Computed values

When LiNd₅Cu₂TaS₆O₄₂Te₆ (space group P1, no. 1) is calculated with r2SCAN+U (remark: 4f moments left out; the magnetic order is undecided), the net moment is 0.02 μB/atom.
When Bi₇Se₁₁ (space group R3̄m, no. 166) is calculated with r2SCAN+rVV10, the net moment is 0.00 μB/atom.
We ran r2SCAN+rVV10 on Au₂BaO₂ (space group I4₁/amd, no. 141) and found that its net moment is 0.00 μB/atom.
We ran r2SCAN on Cr3Se5 (space group P2/m) and found that its net moment is 0.00 μB/atom.
When AcPtSn (space group P-62m) is calculated with r2SCAN, the net moment is 0.00 μB/atom.
When palladium(II) selenide (space group P4₂/m, no. 84) is calculated with HSE06, the net moment is 0.00 μB/atom.
When Sn₅In₁₄Ni₂₁Sb₂ (space group P6/mmm, no. 191) is calculated with r2SCAN (remark: the magnetic order is undecided), the net moment is 0.03 μB/atom.
When Pd5B (space group P21/c) is calculated with r2SCAN, the net moment is 0.00 μB/atom.
When Zn₂Ni₈Sr₅NaSi₂ (space group P3̄m1, no. 164) is calculated with r2SCAN+rVV10, the net moment is 0.00 μB/atom.
We ran r2SCAN on Ti₂HfC₂Sb₂ (space group R3̄m, no. 166) and found that its net moment is 0.00 μB/atom.
We ran HSE06 on Al₂BeZn₅Cu₂Se₄S₆ (space group C222, no. 21) and found that its net moment is 0.00 μB/atom.
We ran r2SCAN on OsAg₃O₆ (space group R3̄, no. 148) and found that its net moment is 0.10 μB/atom.
When Ru₄Sc₄Ba (space group I4/mmm, no. 139) is calculated with r2SCAN, the net moment is 0.00 μB/atom.
We ran r2SCAN+U+rVV10 on WTeO₆ (space group Pn3̄, no. 201) and found that its net moment is 0.00 μB/atom.
When tetradymite (Bi₂Te₂S) (space group R3̄m, no. 166) is calculated with r2SCAN+rVV10, the net moment is 0.00 μB/atom.
When PtTe₈ (space group R3̄, no. 148) is calculated with r2SCAN+rVV10, the net moment is 0.00 μB/atom.
We ran r2SCAN on Fe2Ge (space group P-3m1) and found that its net moment is 1.72 μB/atom.
We ran r2SCAN+rVV10 on K2B3C3 (space group P321) and found that its net moment is 0.00 μB/atom.
When ordered TaGa₂.₅Al₀.₅ (space group P2₁, no. 4) is calculated with r2SCAN, the net moment is 0.00 μB/atom.
When VLiO₂ (space group Cm, no. 8) is calculated with r2SCAN+rVV10 (remark: the magnetic order is undecided), the net moment is 0.00 μB/atom.
We ran HSE06+D3 on InMg₂LiTe₄ (space group I4̄, no. 82) and found that its net moment is 0.00 μB/atom.
When Zn₂₈Ir₂₈B (space group P3, no. 143) is calculated with r2SCAN, the net moment is 0.00 μB/atom.
We ran r2SCAN+rVV10 on Ba7Nb6O21 (space group R-3m) and found that its net moment is 0.00 μB/atom.
We ran r2SCAN+rVV10 on TaW17TcS35 (space group Cm) and found that its net moment is 0.00 μB/atom.